First-principles data

Nb₃Fe₈Al (R3m); r2SCAN; mean Bader atomic volume of niobium 14.8 Å3; mean Bader atomic volume of iron 13.1 Å3; mean Bader atomic volume of aluminum 10.8 Å3
Sr2CaIrO6 (Fm-3m); r2SCAN; mean Bader atomic volume of strontium 17.7 Å3; mean Bader atomic volume of calcium 10.2 Å3; mean Bader atomic volume of iridium 10.0 Å3; mean Bader atomic volume of oxygen 13.9 Å3
CsV₂SbO₈ (P-3); r2SCAN; mean Bader atomic volume of cesium 35.8 Å3; mean Bader atomic volume of vanadium 7.8 Å3; mean Bader atomic volume of antimony 8.7 Å3; mean Bader atomic volume of oxygen 17.4 Å3
La4RhIrTe2 (P2/m); r2SCAN+rVV10; mean Bader atomic volume of lanthanum 23.0 Å3; mean Bader atomic volume of rhodium 31.5 Å3; mean Bader atomic volume of iridium 33.1 Å3; mean Bader atomic volume of tellurium 41.1 Å3
tetragonal PbSnF₄; r2SCAN+rVV10; mean Bader atomic volume of lead 19.7 Å3; mean Bader atomic volume of tin 22.4 Å3; mean Bader atomic volume of fluorine 12.9 Å3
Sc3ZnN (Pm-3m); r2SCAN; mean Bader atomic volume of scandium 12.1 Å3; mean Bader atomic volume of zinc 33.9 Å3; mean Bader atomic volume of nitrogen 14.3 Å3
Cs₂PdBrCl₅ (I4mm); r2SCAN+rVV10; mean Bader atomic volume of cesium 34.8 Å3; mean Bader atomic volume of palladium 12.8 Å3; mean Bader atomic volume of bromine 33.3 Å3; mean Bader atomic volume of chlorine 29.6 Å3
C₁₈H₁₆CuNa₂O₁₆ (P-1); r2SCAN+rVV10; mean Bader atomic volume of sodium 8.4 Å3; mean Bader atomic volume of copper 11.5 Å3; mean Bader atomic volume of hydrogen 3.2 Å3; mean Bader atomic volume of carbon 8.3 Å3; mean Bader atomic volume of oxygen 16.3 Å3
cubic Sc₂O₃ (Ia-3); r2SCAN; mean Bader atomic volume of scandium 8.6 Å3; mean Bader atomic volume of oxygen 14.1 Å3
AuSb (Cmcm); r2SCAN+rVV10; mean Bader atomic volume of gold 22.8 Å3; mean Bader atomic volume of antimony 24.6 Å3
C16H28N2O16S2 (P-1); r2SCAN+rVV10; mean Bader atomic volume of carbon 9.4 Å3; mean Bader atomic volume of hydrogen 3.4 Å3; mean Bader atomic volume of oxygen 17.4 Å3; mean Bader atomic volume of nitrogen 12.5 Å3; mean Bader atomic volume of sulfur 5.2 Å3
AuPSe (Pca2₁); r2SCAN+rVV10; mean Bader atomic volume of gold 22.1 Å3; mean Bader atomic volume of phosphorus 20.0 Å3; mean Bader atomic volume of selenium 24.1 Å3
Mg₂Ru₅GaB₂ (Pmc2₁); r2SCAN; mean Bader atomic volume of magnesium 5.2 Å3; mean Bader atomic volume of ruthenium 18.0 Å3; mean Bader atomic volume of gallium 12.2 Å3; mean Bader atomic volume of boron 7.8 Å3
IrCuZn₃ (C2/m); r2SCAN; mean Bader atomic volume of iridium 19.1 Å3; mean Bader atomic volume of copper 12.7 Å3; mean Bader atomic volume of zinc 11.6 Å3
Li₄Cr₂(HPO₄)₃(PO₄) (P1); r2SCAN+U; mean Bader atomic volume of lithium 3.1 Å3; mean Bader atomic volume of chromium 9.1 Å3; mean Bader atomic volume of hydrogen 1.4 Å3; mean Bader atomic volume of phosphorus 2.8 Å3; mean Bader atomic volume of oxygen 15.4 Å3
Ti₄Ta₃ (P2₁/m); r2SCAN; mean Bader atomic volume of titanium 13.6 Å3; mean Bader atomic volume of tantalum 23.1 Å3